DFT results

Calculations on interstitially incorporated Mo in amorphous GeS$_{2}$ (total charge 0, sample mean over the set of cells) with PBEsol on r2SCAN geometries (remark: not checked against measurements; a learned potential made the glass; a saddle is unconfirmed; the guest binds to a flaw of the glass in some cells; a lower path may be missing) yield a migration energy barrier to a distance of 10 Å, referenced to the lowest site of 2.30 eV.

With DFT-r2SCAN, we obtain for interstitially incorporated Ag in amorphous Al$_{3}$O$_{3}$N (total charge 0, sample mean over the set of cells) (remark: not checked against measurements; a learned potential made the glass) a migration energy barrier to a distance of 10 Å, referenced to the lowest site of 2.30 eV.

Calculations on interstitially incorporated Fe in amorphous InGaZnO$_{4}$ (total charge +3, sample mean over the set of cells) with PBEsol on r2SCAN geometries (remark: not checked against measurements; a learned potential made the glass) yield a migration energy barrier to a distance of 10 Å, referenced to the lowest site of 2.36 eV.

Calculations on a single La impurity atom in densified SiO$_{2}$ glass (total charge +1, sample mean over the set of cells) with DD-PBE0 on r2SCAN geometries (remark: not checked against measurements; the glass is a bond-switching model) yield a migration energy barrier to a distance of 10 Å, referenced to the lowest site of 3.45 eV.

With HSE06 on r2SCAN geometries, we obtain for an extra Mn atom in amorphous InGaZnO4 (charge +3, mean over cells) (remark: not checked against measurements; a learned potential made the glass; a lower path may be missing) a migration energy barrier to a distance of 10 Å, referenced to the lowest site of 3.06 eV.

With HSE06 on r2SCAN geometries, we obtain for interstitially incorporated Co in amorphous AlN (total charge 0, sample mean over the set of cells) (remark: not checked against measurements; a learned potential made the glass; a lower path may be missing) a migration energy barrier to a distance of 10 Å, referenced to the lowest site of 2.60 eV.

With DFT-r2SCAN, we obtain for interstitially incorporated Mo in amorphous Al$_{2}$SiO$_{5}$ (total charge +2, sample mean over the set of cells) (remark: not checked against measurements; a learned potential made the glass; a lower path may be missing) a migration energy barrier to a distance of 10 Å, referenced to the lowest site of 2.63 eV.

Calculations on interstitially incorporated Co in amorphous GeS$_{2}$ (total charge 0, sample mean over the set of cells) with DFT-r2SCAN (remark: not checked against measurements; a learned potential made the glass; charge or spin leaves the guest in some cells; an electronic state is unsure; the guest binds to a flaw of the glass in some cells) yield a migration energy barrier to a distance of 10 Å, referenced to the lowest site of 1.77 eV.

With r2SCAN+rVV10 on r2SCAN geometries, we obtain for one Ge interstitial in carbon-doped oxide (SiCOH) with one in four bridges being CH$_{2}$ (total charge 0, sample mean over the set of cells) (remark: not checked against measurements; the glass is a bond-switching model) a migration energy barrier to a distance of 10 Å, referenced to the lowest site of 2.58 eV.

Calculations on interstitially incorporated Ir in amorphous Zr$_{2}$Al$_{2}$O$_{7}$ (total charge 0, sample mean over the set of cells) with r2SCAN+rVV10 on r2SCAN geometries (remark: not checked against measurements; a learned potential made the glass) yield a migration energy barrier to a distance of 10 Å, referenced to the lowest site of 2.37 eV.

Calculations on interstitially incorporated Rh in amorphous Zr$_{2}$Al$_{2}$O$_{7}$ (total charge 0, sample mean over the set of cells) with r2SCAN+rVV10 on r2SCAN geometries (remark: not checked against measurements; a learned potential made the glass) yield a migration energy barrier to a distance of 10 Å, referenced to the lowest site of 1.81 eV.

Calculations on an extra Ni atom in fluorosilicate glass (SiOF) with 7% F (charge 0, mean over cells) with PBEsol on r2SCAN geometries (remark: not checked against measurements; the glass is a bond-switching model) yield a migration energy barrier to a distance of 10 Å, referenced to the lowest site of 1.08 eV.

With DFT-r2SCAN, we obtain for yttrium interstitial in hydrogenated SiCN glass, 21 at.% hydrogen (total charge +1, sample mean over the set of cells) (remark: not checked against measurements; the glass is a bond-switching model; the guest binds to a flaw of the glass in some cells; the glass settles at the lowest site, which raises the barrier; a lower path may be missing) a migration energy barrier to a distance of 10 Å, referenced to the lowest site of 3.87 eV.

Calculations on an extra Ni atom in H-free amorphous silicon oxycarbide with 9% C (total charge 0, sample mean over the set of cells) with HSE06 on r2SCAN geometries (remark: not checked against measurements; the glass is a bond-switching model) yield a migration energy barrier to a distance of 10 Å, referenced to the lowest site of 2.30 eV.

With DFT-r2SCAN, we obtain for interstitially incorporated Ni in amorphous MgAl$_{2}$O$_{4}$ (total charge +1, sample mean over the set of cells) (remark: not checked against measurements; a learned potential made the glass) a migration energy barrier to a distance of 10 Å, referenced to the lowest site of 1.74 eV.

Calculations on low-density a-SiO$_{2}$ with one extra Ni atom (total charge +1, sample mean over the set of cells) with DFT-r2SCAN (remark: not checked against measurements; the glass is a bond-switching model) yield a migration energy barrier to a distance of 10 Å, referenced to the lowest site of 0.89 eV.

With DD-PBE0 on r2SCAN geometries, we obtain for an extra W atom in amorphous SiO2 of ordinary density, built by bond switching (charge 0, mean over cells) (remark: not checked against measurements; the glass is a bond-switching model; a lower path may be missing; an electronic state is unsure) a migration energy barrier to a distance of 10 Å, referenced to the lowest site of 3.75 eV.

With DD-PBE0 on r2SCAN geometries, we obtain for magnesium interstitial in hydrogenated SiCN glass, 21 at.% hydrogen (total charge 0, sample mean over the set of cells) (remark: not checked against measurements; the glass is a bond-switching model; the guest binds to a flaw of the glass in some cells; a lower path may be missing; the glass settles at the lowest site, which raises the barrier) a migration energy barrier to a distance of 10 Å, referenced to the lowest site of 2.70 eV.

With PBEsol on r2SCAN geometries, we obtain for a-SiOₓ, x = 1.5, with a single Mo interstitial (total charge 0, sample mean over the set of cells) (remark: not checked against measurements; the glass is a bond-switching model; an electronic state is unsure) a migration energy barrier to a distance of 10 Å, referenced to the lowest site of 3.99 eV.

Calculations on an extra Co atom in amorphous TeO2 (charge 0, mean over cells) with DFT-r2SCAN (remark: not checked against measurements; a learned potential made the glass) yield a migration energy barrier to a distance of 10 Å, referenced to the lowest site of 2.18 eV.

Calculations on interstitially incorporated Co in amorphous GeSe (total charge 0, sample mean over the set of cells) with r2SCAN+rVV10 on r2SCAN geometries (remark: not checked against measurements; a learned potential made the glass; an electronic state is unsure; a lower path may be missing; charge or spin leaves the guest in some cells) yield a migration energy barrier to a distance of 10 Å, referenced to the lowest site of 1.40 eV.

Calculations on an extra Co atom in amorphous ZnSnO3 (charge +2, mean over cells) with HSE06 on r2SCAN geometries (remark: not checked against measurements; a learned potential made the glass; charge or spin leaves the guest in some cells; an electronic state is unsure) yield a migration energy barrier to a distance of 10 Å, referenced to the lowest site of 1.79 eV.

With r2SCAN+rVV10 on r2SCAN geometries, we obtain for interstitially incorporated Ni in amorphous Nb$_{2}$O$_{5}$ (total charge +2, sample mean over the set of cells) (remark: not checked against measurements; a learned potential made the glass) a migration energy barrier to a distance of 10 Å, referenced to the lowest site of 1.24 eV.

Calculations on interstitially incorporated Mo in amorphous Zn$_{2}$SiO$_{4}$ (total charge 0, sample mean over the set of cells) with DFT-r2SCAN (remark: not checked against measurements; a learned potential made the glass; charge or spin leaves the guest in some cells; a saddle is unconfirmed; a lower path may be missing) yield a migration energy barrier to a distance of 10 Å, referenced to the lowest site of 2.91 eV.